crystal, symmetry, theory, result
MnFeB8, P2/m, DFT (PBE), net magnetization 0.05 μB per atom
ScP₂, P6/mmm, DFT (PBEsol), mass density 3.660 g/cm³; average nearest-neighbor distance ⟨d_NN⟩ 2.519 Å; cell length a 4.038 Å; lattice constant c 3.435 Å; average nearest-neighbor distance at the 3-coordinate P site 2.331 Å